Computed values

We ran r2SCAN molecular dynamics on the recoil ejection of Zn from the surface of bare wurtzite ZnO(10-10) (kick 50° from the outward normal at a random open azimuth to the Zn atom, which has 3 Zn-O bonds to the surface and lies 0.34 Å below the highest atom, 1.34 nm² cell at 0 K, one trajectory after a recoil of 10.81 eV) (remark: may be off, as the trajectory didn't conserve energy well) and found that its height gained by the zinc atom after 169.39 fs is 3.52 Å and its height gained by the zinc atom after 217.39 fs is 4.02 Å.